{"formula": "SiH2Cl adsorbed on Si-terminated CoSi2(111) precovered with 3.4 (EtCp) per nm²", "case": "1.49 nm² cell", "xc": "r2SCAN+rVV10//rev-vdW-DF2", "remark": "the same calculation in rev-vdW-DF2 missed its lab check on clean surfaces; the layer has a lower arrangement that the search missed; the clean surface's cell may differ in width", "change in adsorption energy from the clean surface (positive if weaker) [eV]": 0.86}
{"formula": "adsorbed Ir(C2H4)2(acac) on iridium (211) carrying 7.7 CO/nm²", "case": "1.82 nm² cell, acac: acetylacetonate", "xc": "optB88-vdW//rev-vdW-DF2", "remark": "the same calculation in rev-vdW-DF2 missed its lab check on clean surfaces; it may split as it lands", "change in adsorption energy from the clean surface (positive if weaker) [eV]": 1.95}
{"formula": "SiH2Cl2 on Ni/Si-terminated NiSi(111) at an EtCp precoverage of 1.9 per nm²", "case": "1.54 nm² cell", "xc": "rev-vdW-DF2", "remark": "this method missed its lab check on clean surfaces; an adsorbed state may be short-lived; the clean surface's cell may differ in width", "change in adsorption energy from the clean surface (positive if weaker) [eV]": -0.06}
{"formula": "CH2 on the hfac-covered Rh(111) surface (1.3 hfac nm⁻²)", "case": "1.57 nm² cell, hfac: hexafluoroacetylacetonate", "xc": "r2SCAN+rVV10//rev-vdW-DF2", "remark": "the same calculation in rev-vdW-DF2 missed its lab check on clean surfaces; the slab's lower magnetic state isn't used; the clean surface's cell may differ in width", "change in adsorption energy from the clean surface (positive if weaker) [eV]": 0.01}
{"formula": "Ti(N(CH3)2)2Cl2 adsorbed on Si-terminated C54-TiSi2(111) precovered with 8.8 Si per nm²", "case": "1.36 nm² cell", "xc": "r2SCAN+rVV10//rev-vdW-DF2", "remark": "the same calculation in rev-vdW-DF2 missed its lab check on clean surfaces; it binds differently on the clean surface", "change in adsorption energy from the clean surface (positive if weaker) [eV]": 0.84}
{"formula": "Si2Cl6 adsorbed on Ni-terminated δ-Ni2Si(100) (axes b < a < c) precovered with 3.8 CO per nm²", "case": "1.05 nm² cell", "xc": "rev-vdW-DF2", "remark": "this method missed its lab check on clean surfaces; it binds differently on the clean surface", "change in adsorption energy from the clean surface (positive if weaker) [eV]": 0.45}
{"formula": "CH3CH2I* on Ru(0001) bearing 1.9 pre-adsorbed 1,3-cyclohexadiene (chd) molecules per nm²", "case": "1.59 nm² cell, chd: 1,3-cyclohexadiene", "xc": "r2SCAN+rVV10//rev-vdW-DF2", "remark": "the same calculation in rev-vdW-DF2 missed its lab check on clean surfaces; the clean surface's cell may differ in width", "change in adsorption energy from the clean surface (positive if weaker) [eV]": 0.37}
{"formula": "WOF3 adsorbed on the silicon-terminated (112) face of tetragonal WSi2 already covered with 12.1 oxygen atoms per square nanometer", "case": "1.24 nm² cell", "xc": "r2SCAN+rVV10//rev-vdW-DF2", "remark": "the same calculation in rev-vdW-DF2 missed its lab check on clean surfaces; the surface itself rearranges; the layer rearranges into a higher form than its reference, and a lower one may exist; an adsorbed state may be short-lived; may include a further rebuilding of the surface", "change in adsorption energy from the clean surface (positive if weaker) [eV]": 1.25}
{"formula": "SiH3SiH2SiH2 on Co/Si-terminated CoSi(100) with preadsorbed Cp (1.9 nm⁻²)", "case": "1.56 nm² cell", "xc": "optB88-vdW//rev-vdW-DF2", "remark": "the same calculation in rev-vdW-DF2 missed its lab check on clean surfaces; an adsorbate has partly split; an adsorbed state may be short-lived; the clean surface was searched harder than the layer; the clean surface's cell may differ in width", "change in adsorption energy from the clean surface (positive if weaker) [eV]": 0.26}
{"formula": "HCO/Mo(321) with 1.8 acac nm⁻² preadsorbed", "case": "1.67 nm² cell, acac: acetylacetonate", "xc": "RPBE//rev-vdW-DF2", "remark": "the same calculation in rev-vdW-DF2 missed its lab check on clean surfaces; the layer has a lower arrangement that the search missed; the clean surface's cell may differ in width", "change in adsorption energy from the clean surface (positive if weaker) [eV]": 0.14}
{"formula": "CH3 adsorbed on Al/Ni-terminated NiAl(110) precovered with 3.0 Me-amd per nm²", "case": "1.64 nm² cell, Me-amd: N,N'-dimethylacetamidinate", "xc": "r2SCAN+rVV10//rev-vdW-DF2", "remark": "the same calculation in rev-vdW-DF2 missed its lab check on clean surfaces; the clean surface's cell may differ in width", "change in adsorption energy from the clean surface (positive if weaker) [eV]": 0.05}
{"formula": "adsorbed SiHI2 on Si-terminated Mo3Si(110) carrying 5.9 pre-adsorbed I per nm²", "case": "1.35 nm² cell", "xc": "rev-vdW-DF2", "remark": "this method missed its lab check on clean surfaces; the layer rearranges into a higher form than its reference, and a lower one may exist; an adsorbed state may be short-lived", "change in adsorption energy from the clean surface (positive if weaker) [eV]": 2.22}
{"formula": "adsorbed AlH(CH3) on Al3Sc(111) (mixed Al/Sc termination, Cl precoverage 8.6 nm⁻²)", "case": "1.16 nm² cell", "xc": "RPBE//rev-vdW-DF2", "remark": "the same calculation in rev-vdW-DF2 missed its lab check on clean surfaces; an adsorbed state may be short-lived; it binds differently on the clean surface", "change in adsorption energy from the clean surface (positive if weaker) [eV]": 0.30}
{"formula": "Al(CH3)2 adsorbed on Al-terminated RuAl(100) precovered with 11.2 CO per nm²", "case": "1.07 nm² cell", "xc": "r2SCAN+rVV10//rev-vdW-DF2", "remark": "the same calculation in rev-vdW-DF2 missed its lab check on clean surfaces; the layer rearranges into a higher form than its reference, and a lower one may exist; an adsorbed state may be short-lived; it binds differently on the clean surface", "change in adsorption energy from the clean surface (positive if weaker) [eV]": 1.05}
{"formula": "C2 adsorbed on Al/Co-terminated CoAl(110) precovered with 14.3 Al per nm²", "case": "0.91 nm² cell", "xc": "rev-vdW-DF2", "remark": "this method missed its lab check on clean surfaces; an adsorbed state may be short-lived; the program warned about an electronic state", "change in adsorption energy from the clean surface (positive if weaker) [eV]": 0.35}
{"formula": "adsorbed SiH3CH3 on the Si-terminated tetragonal-phase MoSi2(112) slab with a preadsorbed C6H6 coverage of 1.8 nm⁻²", "case": "1.65 nm² cell", "xc": "rev-vdW-DF2", "remark": "this method missed its lab check on clean surfaces; the clean surface's cell may differ in width", "change in adsorption energy from the clean surface (positive if weaker) [eV]": -0.11}
{"formula": "Cu(acac)2 adsorbed on Al-terminated θ-CuAl2(001) precovered with 3.8 CH3 per nm²", "case": "1.83 nm² cell, acac: acetylacetonate", "xc": "optB88-vdW//rev-vdW-DF2", "remark": "the same calculation in rev-vdW-DF2 missed its lab check on clean surfaces; the surface itself rearranges; an adsorbed state may be short-lived; it may split as it lands; the search may have missed a lower arrangement of the layer; the clean surface was searched harder than the layer", "change in adsorption energy from the clean surface (positive if weaker) [eV]": 0.12}
{"formula": "TaCl5 adsorbed on Si-terminated TaSi2(10-12) precovered with 11.8 Si per nm²", "case": "1.53 nm² cell", "xc": "rev-vdW-DF2", "remark": "this method missed its lab check on clean surfaces; a ligand has nearly left the adsorbed molecule; the clean surface was searched harder than the layer", "change in adsorption energy from the clean surface (positive if weaker) [eV]": 0.56}